DFT results

crystal & space group & system & theory & remark & result \\
\hline
AuSn$_{4}$ & Ccce & uniaxial strain ε = -1.2% along [001] & PET-OMAD-S (machine-learned potential) & - & strain energy 0.515 meV/atom; uniaxial stress (tension positive) -0.590 GPa \\
Sr$_{2}$HfSnO$_{6}$ & P4/m & +2% isotropic strain within the (001) plane & MACE-MPA-0+D3(BJ) (machine-learned potential) & - & strain energy 9.405 meV/atom; mean biaxial stress (tension positive) 5.390 GPa \\
Ti$_{3}$PtSi$_{4}$ & Pm & uniaxial strain ε = +0.5% along [010] & PET-OMat-S (machine-learned potential) & - & strain energy 0.152 meV/atom; uniaxial stress (tension positive) 0.646 GPa \\
TaNbC & P3m1 & +3% isotropic strain within the (11$\bar{2}$0) plane & SevenNet-l3i5 (machine-learned potential) & - & strain energy 31.53 meV/atom; mean biaxial stress (tension positive) 11.39 GPa \\
ordered Sc$_{0.8}$Al$_{0.2}$N & R$\bar{3}$m & uniaxial strain ε = -1.5% along [11$\bar{2}$0] & DFT (PBE) & - & strain energy 2.922 meV/atom; uniaxial stress (tension positive) -5.619 GPa \\
Ga$_{3}$Al$_{2}$InN$_{3}$P$_{3}$ & P31m & +1.5% isotropic strain within the (11$\bar{2}$0) plane & PET-MAD-S 1.6 (machine-learned potential) & - & strain energy 5.368 meV/atom; mean biaxial stress (tension positive) 3.511 GPa \\
Pb$_{2}$TiNbO$_{6}$ & P4/mmm & uniaxial strain ε = -1.5% along [110] & MACE-MPA-0 (machine-learned potential) & - & strain energy 1.581 meV/atom; uniaxial stress (tension positive) -2.538 GPa \\
CdHg$_{5}$S$_{6}$ & Pm & -2.25% isotropic strain within the (001) plane & DFT (PBEsol) & doubtful: it includes the strain energy of another functional's geometry & strain energy -1.241 meV/atom \\
ordered Ga$_{2}$Sb$_{0.5}$P$_{1.5}$As & Cm & -2% isotropic strain within the (001) plane & GFN1-xTB (tight binding) & - & strain energy 4.320 meV/atom; mean biaxial stress (tension positive) -1.504 GPa \\
silicon(IV) oxide & P6$_{4}$22 & -0.8% isotropic strain within the (0001) plane & r2SCAN+rVV10 & - & strain energy 0.949 meV/atom; mean biaxial stress (tension positive) -1.182 GPa \\
dimolybdenum nitride & I4$_{1}$/amd & -1.5% equibiaxial strain in (001), other strain components zero & DFT (PBEsol) & doubtful & strain energy 14.08 meV/atom \\
stannic selenide & - & two-dimensional structure, biaxial in-plane strain ε = +1.2% & SevenNet-0+D3(BJ) (machine-learned potential) & - & strain energy 2.163 meV/atom; average in-plane stress (tensile positive) 0.665 N/m \\
ordered Ta$_{0.25}$Nb$_{0.75}$As$_{0.5}$P$_{0.5}$ & Cm & ε = -2.4% along [010], all other strain components zero & PET-OMat-S (machine-learned potential) & - & strain energy 9.315 meV/atom; uniaxial stress (tension positive) -7.565 GPa \\
wurtzite zinc monoxide & P6$_{3}$mc & uniaxial strain ε = -0.8% along [1$\bar{1}$00] & MACE-MPA-0 (machine-learned potential) & - & strain energy 0.285 meV/atom; uniaxial stress (tension positive) -0.915 GPa \\
LuScSi2O7 & C2 & +3% biaxial strain in the (001) plane & MACE-MPA-0 (machine-learned potential) & - & strain energy 15.26 meV/atom; mean biaxial stress (tension positive) 6.488 GPa \\
perovskite barium zirconium trisulfide & Pnma & +3% equibiaxial strain in (100), other strain components zero & DFT (PBEsol) & - & strain energy 16.94 meV/atom; mean biaxial stress (tension positive) 3.582 GPa \\
SrBiO$_{2}$I & Cmcm & ε = -1.5% along [100], all other strain components zero & PET-OMAD-S (machine-learned potential) & - & strain energy 1.540 meV/atom; uniaxial stress (tension positive) -1.505 GPa \\
MnCoPtNi & Pmmm & +4.5% biaxial strain in the (001) plane & PET-OMat-S (machine-learned potential) & - & strain energy 30.70 meV/atom; mean biaxial stress (tension positive) 7.629 GPa \\
MoSeTe & R3m & +2.4% equibiaxial strain in (0001), other strain components zero & optB86b-vdW & - & strain energy 14.42 meV/atom; mean biaxial stress (tension positive) 4.063 GPa \\
molybdenum(IV) telluride & - & two-dimensional structure, biaxial in-plane strain ε = +3% & DFT (PBE) & - & strain energy 22.17 meV/atom; average in-plane stress (tensile positive) 2.981 N/m \\
Hg5SSe4 & R3m & -2% uniaxial strain along [0001] & DFT (PBE) & - & strain energy 2.025 meV/atom; uniaxial stress (tension positive) -1.073 GPa \\
ordered PtS$_{0.75}$SeTe$_{0.25}$ & Pm & +1% isotropic strain within the (001) plane & rev-vdW-DF2 & - & strain energy 1.131 meV/atom; mean biaxial stress (tension positive) 0.884 GPa \\
Ru$_{7}$Rh$_{3}$ & P$\bar{6}$m2 & sheared by +3% between the [1$\bar{1}$00] and [0001] axes & CHGNet 0.3.0 (machine-learned potential) & - & strain energy 1.455 meV/atom; shear stress 1.100 GPa \\
HfPtS$_{2}$Se$_{2}$ & Pm & sheared by +6.75% between the [010] and [100] axes & r2SCAN+rVV10 & - & strain energy 3.231 meV/atom; shear stress 0.679 GPa \\
ordered Ge$_{0.75}$Si$_{0.25}$ & P$\bar{4}$m2 & uniaxial strain ε = +1% along [001] & DFT (PBE) & - & strain energy 0.637 meV/atom; uniaxial stress (tension positive) 0.976 GPa \\
rock-salt stannous selenide & Fm$\bar{3}$m & +2% equibiaxial strain in (001), other strain components zero & DFT (PBEsol) & - & strain energy 8.806 meV/atom; mean biaxial stress (tension positive) 2.783 GPa \\
Ag$_{3}$Cu$_{3}$Sn$_{2}$ & Pmm2 & +1.5% isotropic strain within the (100) plane & DFT-LDA & doubtful & strain energy 2.126 meV/atom \\
BiSb$_{3}$Te$_{6}$ & R3m & uniaxial strain ε = -3.6% along [1$\bar{1}$00] & PET-OMat-S+D3(BJ) (machine-learned potential) & - & strain energy 4.589 meV/atom; uniaxial stress (tension positive) -1.205 GPa \\
Al$_{3}$P$_{2}$As & C222 & +2.4% equibiaxial strain in (001), other strain components zero & GFN1-xTB (tight binding) & - & strain energy 11.06 meV/atom; mean biaxial stress (tension positive) 3.182 GPa \\
Al$_{7}$P$_{3}$As$_{2}$Sb$_{2}$ & R3m & -4.5% equibiaxial strain in (0001), other strain components zero & SevenNet-0 (machine-learned potential) & - & strain energy 51.36 meV/atom; mean biaxial stress (tension positive) -8.280 GPa \\
Pb$_{6}$S$_{5}$Se & P$\bar{3}$m1 & -2.4% isotropic strain within the (0001) plane & DFT (PBE) & - & strain energy 8.103 meV/atom; mean biaxial stress (tension positive) -2.013 GPa \\
ordered In$_{0.5}$Al$_{0.5}$P$_{0.5}$Sb$_{0.5}$ & Pmm2 & +1% isotropic strain within the (001) plane & PET-OMat-S (machine-learned potential) & - & strain energy 1.350 meV/atom; mean biaxial stress (tension positive) 0.772 GPa \\